{"formula": "Mn3O4", "sg": "I4_1/amd", "xc": "PBEsol, Reuss's bound at 300 K, on the crystal relaxed again in that", "bulk modulus B [GPa]": 123, "measured": "bulk modulus 137 GPa (hausmannite, powder, isothermal, K' assumed 4, diamond anvil cell XRD)"}
{"formula": "double perovskite Cs2NaFeCl6", "xc": "r2SCAN+rVV10", "remark": "the highest of several; with HSE06's ε∞", "Γ-point LO phonon wavenumber [cm⁻¹]": 304}